Computed values

Calculations on the reaction O-[C5H13O2Si]* + Hf(OtBu)4 → O-Hf(OtBu)3* + [C5H13O2Si]OtBu (Hf(OtBu)4 = tetrakis(tert-butoxo)hafnium) at a full inhibitor layer of trimethoxy(propyl)silane (bound by Si(nPr)(OMe)3 + H* → SiC5H13O2* + CH4O; 2.8 per nm²), less one molecule per cell, on non-crystalline SiO2 with 4.1 surface OH groups per square nanometer (1.45 nm² slab cell, gas phase at 10 Pa) with transition-state theory on r²SCAN+rVV10 (remark: not checked against measurements; an unconfirmed saddle; crowded by its periodic images; one patch of a glass that a learned potential made; the slab has a lower form; with estimated vibrations) yield a log10 of the prefactor of the reaction from the adsorbed state in s⁻¹ (250 °C) of 8.1 and a log10 of the rate constant of the reaction from the adsorbed state in s⁻¹ (250 °C) of -14.3.

With transition-state theory on r²SCAN+rVV10, we obtain for the reaction Ru(PhEt)(Et-chd) → Ru(PhEt)* + Et-chd* (Ru(PhEt)(Et-chd) = (1-ethyl-1,4-cyclohexadiene)(ethylbenzene)ruthenium) at a full inhibitor layer of butanal (bound by butanal → C4H7O* + ½ H2; 3.8 per nm²), less one molecule per cell, on clean Ru(0001) surface (1.57 nm² slab cell, gas phase at 10 Pa) (remark: not checked against measurements; from a constrained structure, not a true saddle; the inhibitors move aside, over an unknown barrier; with estimated vibrations) a log10 of the prefactor of the reaction from the adsorbed state in s⁻¹ (250 °C) of 15.0 and a log10 of the rate constant of the reaction from the adsorbed state in s⁻¹ (250 °C) of -2.3.